First-principles data

According to r2SCAN with a full core hole, an O atom (neighbours Ga at 1.82 Å (which has 4 O), Zn at 1.88 Å (4 O), In at 2.16 Å (5 O)) in a-InGaZnO4 at a low density of 5.24 g/cm³ (melt-quench model no. 7, without defects, 1 eV smearing, energy calibration from the experimental ZnO peak position) (remark: not checked against measurements; a learned potential made the glass) has a peak cross-section of the O K-edge absorption (1st of 2 peaks) of 1.29 Mb and a peak cross-section of the O K-edge absorption (2nd of 2 peaks) of 0.87 Mb.

According to r2SCAN with half a core hole, an O atom (neighbours Ga at 1.84 Å (which has 4 O), Ga at 1.88 Å (5 O), Zn at 1.97 Å (4 O)) in a-GaZnO (Ga:Zn = 2:1) (melt-quench model no. 2, without defects, 1 eV smearing, energy calibration from the experimental ZnO peak position) (remark: not checked against measurements; a learned potential made the glass) has a peak cross-section of the O K-edge absorption (1st of 2 peaks) of 1.03 Mb and a peak cross-section of the O K-edge absorption (2nd of 2 peaks) of 1.10 Mb.